Computed values

| Crystal | Case | Functional | Remark | Result |
|---|---|---|---|---|
| amorphous HfO2 with 6.7 OH/nm² | reaction [C4H9S]* + HfCp2Me2 → Me* + [C4H9S]Hf(C5H5)2Me (HfCp2Me2 = bis(cyclopentadienyl)dimethylhafnium) at a full inhibitor layer of butanethiol (bound by BuSH + OH* → C4H9S* + H2O; 3.3 per nm²), less one molecule per cell,, in-plane cell area 1.19 nm², pressure of the gas 10 Pa | transition-state theory on rev-vdW-DF2//r2SCAN+rVV10 | not checked against measurements; an unconfirmed saddle; one patch of a glass that a learned potential made; with estimated vibrations | log10 of the rate constant of the reaction from the adsorbed state in s⁻¹ (250 °C) -0.7 |
| clean Ru(0001) | reaction Hf(OtBu)4 → Hf(OtBu)3* + OtBu* (Hf(OtBu)4 = tetrakis(tert-butoxo)hafnium) at a full inhibitor layer of acetylacetone (enol) (bound by Hacac → C5H7O2* + ½ H2; 2.5 per nm²), less one molecule per cell,, in-plane cell area 1.57 nm², pressure of the gas 10 Pa | transition-state theory on rev-vdW-DF2//r2SCAN+rVV10 | not checked against measurements; from a constrained structure, not a true saddle; with estimated vibrations | log10 of the rate constant of the reaction from the adsorbed state in s⁻¹ (250 °C) -1.1 |
| beta-Si3N4 (0001) with 6.0 OH and 6.0 NH groups per nm² | reaction O-H* + HfCp(OMe)3 → O-Hf(OMe)3* + CpH (HfCp(OMe)3 = (cyclopentadienyl)trimethoxohafnium), in-plane cell area 1.50 nm², pressure of the gas 10 Pa | transition-state theory on optB88-vdW//r2SCAN+rVV10 | r2SCAN+rVV10 missed its lab check on sticking probabilities; a higher saddle may lie on the way; the slab has a lower form; with estimated vibrations | log10 of the rate constant of the reaction from the adsorbed state in s⁻¹ (250 °C) 4.1 |
| clean Mo(110) | reaction MoO2Cl2 → MoO2Cl* + Cl* at a full inhibitor layer of methanethiol (bound by MeSH → CH3S* + ½ H2; 7.8 per nm²), less one molecule per cell,, in-plane cell area 1.54 nm², pressure of the gas 10 Pa | transition-state theory on optB88-vdW//r2SCAN+rVV10 | not checked against measurements; with estimated vibrations | log10 of the rate constant of the reaction from the adsorbed state in s⁻¹ (400 °C) -0.3 |
| amorphous Al2O3 with 7.2 OH per nm² | reaction MoCl5 → MoCl4* + Cl* at a full inhibitor layer of 1,2,4-triazole (bound by triazole + OH* → C2H2N3* + H2O; 2.7 per nm²), 1.11 nm² cell, gas at 10 Pa | transition-state theory on optB88-vdW//r2SCAN+rVV10 | not checked against measurements; from a constrained structure, not a true saddle; one patch of a glass that a learned potential made; the slab has a lower form; the top may be a constrained point on the way into the layer; with estimated vibrations | log10 of the rate constant of the reaction from the adsorbed state in s⁻¹ (400 °C) 3.5 |
| amorphous SiO2 with 4.1 OH/nm² | reaction [C6H4N3]* + Hf(NMe2)4 → NMe2* + [C6H4N3]Hf(NMe2)3 (Hf(NMe2)4 = tetrakis(dimethylamido)hafnium) at a full inhibitor layer of benzotriazole (bound by benzotriazole + OH* → C6H4N3* + H2O; 2.1 per nm²), in-plane cell area 1.45 nm², pressure of the gas 10 Pa | transition-state theory on rev-vdW-DF2//r2SCAN+rVV10 | not checked against measurements; an unconfirmed saddle; one patch of a glass that a learned potential made; the slab has a lower form; with estimated vibrations | log10 of the rate constant of the reaction from the adsorbed state in s⁻¹ (250 °C) 0.8 |
| dimerized Si(100)-(2×1) surface saturated with one H atom per dimer atom | reaction Si-H* + RuCpEt(CO)2 → Si-Ru(C5H5)(CO)2* + C2H6 (RuCpEt(CO)2 = dicarbonyl(cyclopentadienyl)(ethyl)ruthenium), in-plane cell area 1.18 nm², pressure of the gas 10 Pa | transition-state theory on optB88-vdW//r2SCAN+rVV10 | r2SCAN+rVV10 missed its lab check on sticking probabilities; a lower path may exist; with estimated vibrations | log10 of the rate constant of the reaction from the adsorbed state in s⁻¹ (250 °C) -5.7 |
| native copper oxide modeled as Cu2O(100) with 5.6 bridging OH nm⁻² | reaction Ta(NMe2)5 → Ta(NMe2)4* + NMe2* (with further changes of bonds; Ta(NMe2)5 = pentakis(dimethylamido)tantalum), in-plane cell area 1.43 nm², pressure of the gas 10 Pa | transition-state theory on rev-vdW-DF2//r2SCAN+rVV10 | this method missed its lab check on sticking probabilities; the saddle may be that of another motion; with estimated vibrations | log10 of the rate constant of the reaction from the adsorbed state in s⁻¹ (250 °C) 5.4 |
| TiN(111) covered by a complete O layer continuing the N sublattice, with H on one third of the O atoms | reaction O-[C5H13O2Si]* + HfCl4 → O-HfCl3* + [C5H13O2Si]Cl at a full inhibitor layer of trimethoxy(propyl)silane (bound by Si(nPr)(OMe)3 + H* → SiC5H13O2* + CH4O; 1.8 per nm²), in-plane cell area 1.62 nm², pressure of the gas 10 Pa | transition-state theory on optB88-vdW//r2SCAN+rVV10 | not checked against measurements; from a constrained structure, not a true saddle; with estimated vibrations | log10 of the rate constant of the reaction from the adsorbed state in s⁻¹ (250 °C) -28.1 |
| clean Cu(111) | reaction HfCp(NMe2)3 → C11H22HfN3* + H* (by C-H scission; HfCp(NMe2)3 = (cyclopentadienyl)tris(dimethylamido)hafnium) at a full inhibitor layer of ethanol (bound by EtOH → C2H5O* + ½ H2; 4.7 per nm²), less one molecule per cell,, in-plane cell area 1.48 nm², pressure of the gas 10 Pa | transition-state theory on rev-vdW-DF2//r2SCAN+rVV10 | not checked against measurements; the inhibitors move aside, over an unknown barrier; with estimated vibrations | log10 of the rate constant of the reaction from the adsorbed state in s⁻¹ (250 °C) 1.6 |
| amorphous TiO2 with 4.1 OH/nm² | reaction O-H* + MoCl5 → O-MoCl4* + HCl at a full inhibitor layer of (dimethylamino)trimethylsilane (bound by SiMe3(NMe2) + H* → SiC3H9* + C2H7N; 3.4 per nm²), less one molecule per cell,, in-plane cell area 1.46 nm², pressure of the gas 10 Pa | transition-state theory on rev-vdW-DF2//r2SCAN+rVV10 | not checked against measurements; one patch of a glass that a learned potential made; with estimated vibrations | log10 of the rate constant of the reaction from the adsorbed state in s⁻¹ (400 °C) 7.4 |
| bare W(110) | reaction [C11H19O2]* + Hf(NMe2)4 → NMe2* + [C11H19O2]Hf(NMe2)3* (Hf(NMe2)4 = tetrakis(dimethylamido)hafnium) at a full inhibitor layer of 2,2,6,6-tetramethyl-3,5-heptanedione (enol) (bound by Hthd → C11H19O2* + ½ H2; 1.3 per nm²), 1.48 nm² cell, gas at 10 Pa | transition-state theory on rev-vdW-DF2//r2SCAN+rVV10 | not checked against measurements; from a constrained structure, not a true saddle; with estimated vibrations | log10 of the rate constant of the reaction from the adsorbed state in s⁻¹ (250 °C) -39.4 |